* OH-terminated amorphous Al2O3 (7.2 OH nm⁻²), reaction MoF6 → MoF5* + F* at a full inhibitor layer of butylphosphonic acid (bound by BuPO3H2 + OH* → PC4H10O3* + H2O; 5.4 per nm²), less one molecule per cell,, 1.11 nm² cell, gas at 10 Pa: transition-state theory on optB88-vdW//r²SCAN+rVV10 (remark: not checked against measurements; a higher saddle may lie on the way; an unconfirmed saddle; one patch of a glass that a learned potential made; the product can fall back, so it assumes a further step that takes 1 s; the reference layer relaxed to a lower form; the slab has a lower form; with estimated vibrations) log10 of the net rate per site in s⁻¹ at 250 °C, ignoring competing reactions -4.8, log10 of the net rate per site in s⁻¹ at 400 °C, ignoring competing reactions -4.7, log10 of the net rate per site in s⁻¹ at 550 °C, ignoring competing reactions -6.1
* Σ5 (001) twist grain boundary in rock-salt TaC: r2SCAN d_min(C-C) 3.02 Å, nearest-neighbor C-Ta distance (shortest) 2.10 Å, d_min(Ta-Ta) 3.03 Å
* bare NiSi (010) substrate (Pnma axes, b < a, c), C atom (bonded to H and 2 C; one of 4 alike) of intact adsorbed benzotriazole, coverage 0.89 per nm²: r²SCAN+rVV10 (remark: the thin slab distorts; the surface is metastable, as it has a lower form) bonded C–H distance 1.08 Å, C–C bond length 1.39 Å, height above the topmost non-hydrogen atom of the adsorbate-free surface 3.8 Å
* o-HfO2 (Pca2₁, polar), (011) film at 0% biaxial strain, uniform polarization reversal with oxygen crossing the cation planes, through Pbcm: r²SCAN+rVV10 mean displacement of the anion sublattice relative to the cation sublattice 0.689 Å, anion effective charge Z_eff averaged over its displacement -2.04 e
* amorphous oxide with a metal composition of In:Ga:Zn = 5:1:6, O atom (bonded to 3 In and 1 Zn at 2.14 to 2.25 Å), defect-free, quenched sample 2: r2SCAN (remark: such values missed their lab check; a learned potential made the glass; the sign means little, as η is near 1) ¹⁷O quadrupolar coupling constant C_Q -1.68 MHz, electric field gradient asymmetry parameter 0.93
* an O vacancy near the interface of amorphous HfO2 on amorphous InGa3Zn2O8, 0.9 Å into the amorphous HfO2 from interface 2, total charge +2, reaction: H in the O vacancy + H on a nearby anion → the vacancy + H2: r²SCAN + harmonic transition-state theory (remark: one path at one site in one model; only H's modes are counted; no tunnelling; not checked against measurements) forward kinetic isotope effect, kH/kD, at 125 °C 3.1, forward kinetic isotope effect, kH/kD, at 400 °C 2.1, factor by which the reverse reaction is faster with hydrogen than with deuterium at 125 °C 2.1, factor by which the reverse reaction is faster with hydrogen than with deuterium at 400 °C 2.0
* monoclinic IGZO [P2/m], pair made of a vacant Zn site and a Mg-on-Zn substitution, Ga and Zn ordered in rows, charge -2, atom: O with 2 Ga at 1.83 Å and 1 Mg at 2.08 Å, 2.1 Å from the defect: r2SCAN ground-state partial charge on oxygen from Bader analysis -1.33 e, Δq_Bader(O) relative to the pristine bulk -0.03 e
* Mo(PF3)6 (g) + 9 N2H4 (g) = Mo (s) + 9 N2 (g) + 6 PH3 (g) + 18 HF (g): RPBE//rev-vdW-DF2 (remark: this method missed its lab check, putting depositions too far uphill) reaction energy without zero-point or thermal corrections 4.31 eV, free energy change of the reaction at 200 °C, 1 bar of each gas -15.09 eV, free energy change of the reaction at 300 °C, 1 bar of each gas -18.45 eV, free energy change of the reaction at 400 °C, 1 bar of each gas -21.84 eV